Calculated properties

| crystal | symmetry | system | theory | result |
|---|---|---|---|---|
| Nb48BeSi15 | P1 | (010) surface | r²SCAN | surface energy 2.55 J/m² |
| K₂SrCdSb₂ | #26 | - | r²SCAN | energy of formation -0.79 eV per atom |
| TlTaO₄ | #13 | - | r²SCAN | volume 12.8 Å³ per atom |
| TiTcGa | #107 | (110) surface plane | r²SCAN | surface energy 2.20 J/m² |
| CaPb | #123 | no spin | r²SCAN+rVV10 | volume 28.9 Å³ per atom |
| Re₃Se₇Br₇ | #159 | - | r²SCAN+rVV10 | density 6.01 g/cm³; energy above competing phases 8 meV/atom; cohesive energy 3.49 eV/atom |
| ordered Mg₀.₂₅Cd₀.₂₅Zn₀.₅Te | #82 | - | r²SCAN+rVV10 | energy of formation -0.64 eV per atom |
| InGeSe₃ | #162 | - | r²SCAN+rVV10 | volume 25.6 Å³ per atom |